Calculated properties

When AlMo8 (I4/mmm) is calculated with SG4, the near-Fermi-level density of states (DOS, window half-width ≈ 0.2 eV) is 0.547 states/eV per atom.
When plutonium disilicide (PuSi2) (I4_1/amd) is calculated with HSE06 (remark: not the ground state), the near-Fermi-level density of states (DOS, window half-width ≈ 0.2 eV) is 0.557 states/eV per atom, the near-E_F spin polarization is 18.74 % and the maximum site-projected spin moment is 4.696 μB.
When WC-type niobium mononitride (+0.75% shear strain between [1-100] and [0001]) is calculated with HSE12, the near-Fermi-level density of states (DOS, window half-width ≈ 0.2 eV) is 0.021 states/eV per atom.
When Co6Pd2FeNi (Amm2) is calculated with PBEsol, the near-Fermi-level density of states (DOS, window half-width ≈ 0.2 eV) is 0.868 states/eV per atom, the near-E_F spin polarization is -63.89 % and the maximum site-projected spin moment is 2.751 μB.
We ran PBEsol on AgCuZn4 (C2/m) and found that its near-Fermi-level density of states (DOS, window half-width ≈ 0.2 eV) is 0.204 states/eV per atom.
When Pd6NiBi (P4/mmm) (+2% uniaxial strain along [001]) is calculated with LDA (VWN), the near-Fermi-level density of states (DOS, window half-width ≈ 0.2 eV) is 1.500 states/eV per atom, the near-E_F spin polarization is -39.37 % and the maximum site-projected spin moment is 0.671 μB.
We ran HSE06 on HfMo2N2 (Immm) and found that its near-Fermi-level density of states (DOS, window half-width ≈ 0.2 eV) is 0.328 states/eV per atom.
We ran r2SCAN on Zr4P3O (Cmmm) and found that its near-Fermi-level density of states (DOS, window half-width ≈ 0.2 eV) is 0.520 states/eV per atom.
We ran LDA on Ge2Te (Cmcm) and found that its near-Fermi-level density of states (DOS, window half-width ≈ 0.2 eV) is 0.150 states/eV per atom.
When W4V3 (R-3m) is calculated with HSE06, the near-Fermi-level density of states (DOS, window half-width ≈ 0.2 eV) is 0.633 states/eV per atom.
When PdNb2Te6 (C2/m) (-3% uniaxial strain along [010]) is calculated with HSE06, the near-Fermi-level density of states (DOS, window half-width ≈ 0.2 eV) is 0.169 states/eV per atom.
When CaMgCo2Si2 (P-3m1) (at 9 GPa) is calculated with SCAN+rVV10 (remark: doubtful: the average over energy may be far from the value at the Fermi level itself, and can even change the other way), the near-Fermi-level density of states (DOS, window half-width ≈ 0.2 eV) is 0.296 states/eV per atom and the near-E_F spin polarization is 32.25 %.
We ran r2SCAN on CaAu4As2 (R-3m) (on the lattice of CaAu4Sb2) and found that its near-Fermi-level density of states (DOS, window half-width ≈ 0.2 eV) is 0.160 states/eV per atom.
When Fe3Pb (P6_3/mmc) (on the lattice of Fe3Sn) is calculated with r2SCAN, the near-Fermi-level density of states (DOS, window half-width ≈ 0.2 eV) is 0.524 states/eV per atom, the near-E_F spin polarization is -32.54 % and the maximum site-projected spin moment is 2.717 μB.
When ZrTaSTe3 (P3m1) (+3% biaxial strain in the (0001) plane) is calculated with HSE06+D3(BJ), the near-Fermi-level density of states (DOS, window half-width ≈ 0.2 eV) is 0.505 states/eV per atom, the E(ε) − E(0) is 18.50 meV per atom and the mean in-plane normal stress in the tension-positive convention is 3.783 GPa.
When MnRhCoAl (F-43m) is calculated with HSE06, the near-Fermi-level density of states (DOS, window half-width ≈ 0.2 eV) is 0.459 states/eV per atom, the near-E_F spin polarization is -48.63 %, the Voigt–Reuss–Hill shear modulus is 72.62 GPa, the Young's modulus (Voigt–Reuss–Hill average) is 185.3 GPa, the c11 is 207.6 GPa and the c12 is 102.9 GPa.
When tantalum monophosphide (TaP) (P6_3/mmc) is calculated with r2SCAN, the near-Fermi-level density of states (DOS, window half-width ≈ 0.2 eV) is 0.451 states/eV per atom, the average electron speed at the Fermi level is 5.534 10⁵ m/s, the Voigt–Reuss–Hill shear modulus is 40.91 GPa, the Young's modulus (Voigt–Reuss–Hill average) is 113.0 GPa, the c11 is 224.9 GPa and the c12 is 194.5 GPa.
We ran rev-vdW-DF2 on LaIr2Al2 (I4/mmm) and found that its near-Fermi-level density of states (DOS, window half-width ≈ 0.2 eV) is 0.512 states/eV per atom.
We ran AM05 on MnPdP (P-62m) (spins up-up-down) and found that its near-Fermi-level density of states (DOS, window half-width ≈ 0.2 eV) is 0.607 states/eV per atom, its near-E_F spin polarization is -1.36 %, its maximum site-projected spin moment is 3.024 μB and its relative total energy (ferromagnetic start = 0) is 7.357 meV per Mn atom.
We ran PBEsol+SOC on Co3Al3Si (R-3m) and found that its near-Fermi-level density of states (DOS, window half-width ≈ 0.2 eV) is 0.621 states/eV per atom, its maximum site-projected spin moment is 0.247 μB and its maximum on-site orbital magnetic moment (absolute value) is 0.005 μB.
When Mn5Ru (Amm2) is calculated with PBEsol, the near-Fermi-level density of states (DOS, window half-width ≈ 0.2 eV) is 1.233 states/eV per atom.
When Dy2IrRu3Si4 (C222) is calculated with PBEsol, the near-Fermi-level density of states (DOS, window half-width ≈ 0.2 eV) is 1.458 states/eV per atom, the near-E_F spin polarization is -69.29 % and the maximum site-projected spin moment is 4.659 μB.
When Mn2NbB4 (Immm) is calculated with rev-vdW-DF2, the near-Fermi-level density of states (DOS, window half-width ≈ 0.2 eV) is 0.377 states/eV per atom, the near-E_F spin polarization is -15.11 % and the maximum site-projected spin moment is 1.900 μB.
When Sr2MgNbO6 (C2/m) (-1.5% biaxial strain in the (001) plane) is calculated with r2SCAN, the near-Fermi-level density of states (DOS, window half-width ≈ 0.2 eV) is 0.644 states/eV per atom, the E(ε) − E(0) is 5.055 meV per atom and the mean in-plane normal stress in the tension-positive convention is -3.921 GPa.